According to HISS, a silver atom occupying a hafnium lattice site in m-hafnium oxide (net spin moment: 0 μB for charge -1, 1 μB for charge -2) (remark: the host also self-traps holes; such values missed their lab check) has a spectral width of the emission at T = 0 K (h⁺ capture, initial q = -2) of 0.51 eV.